formula	symmetry	system	method	remark	result
WRu3	I4/mmm, tetragonal	(100)-oriented surface, thickness t = 9.5 Å	r2SCAN+SOC	-	surface energy 3.3 J/m²
TaNi3	R-3m, rhombohedral	(0001)-oriented surface, thickness t = 12.8 Å	optB88-vdW	doubtful: it includes the strain energy of another functional's geometry	surface energy 2.5 J/m²
MgLa2Sn9	P4/mmm, tetragonal	neutral Sn vacancy (site 2 of 4), 24-atom supercell, referenced to the pure elements	r2SCAN+SOC	doubtful: it includes the strain energy of another functional's geometry	formation energy 0.8 eV
Ca2SnO4	Pbam	(100) surface, 14.3 Å film	HSE12s	-	ionization potential 6.8 eV